HSE06@PBE run on MoWSe4 (Cc), two-dimensional crystal, 1 monolayer finished: IP = 5.33 eV
SCAN run on β-trisilicon tetranitride (P6_3/m), (0001) surface plane, film 5.9 angstroms in thickness finished: IP = 6.43 eV
HSE06@PBE run on W2Se3S (Cm), two-dimensional crystal, 1 monolayer finished: IP = 5.29 eV
optB88-vdW run on Ga3In2As5 (R3m), (11-20) surface plane, film 6.2 angstroms in thickness finished: IP = 4.98 eV
r2SCAN+rVV10 run on β-caesium chloride, (110) surface plane, film 12.2 angstroms in thickness finished: IP = 5.78 eV; vs experimental value: CsCl (Pm-3m): ionisation energy = 7.71 eV (photoelectric threshold)
HSE03 run on AlIn4P3As2 (R3m), (11-20) surface plane, film 6.2 angstroms in thickness finished: IP = 5.50 eV
RPBE run on InN, (11-20) film, about 7 Å thick, with Ga for the outermost In finished: IP = 5.55 eV
HSE06@PBE run on SnZnI2Br4, two-dimensional crystal finished: IP = 7.30 eV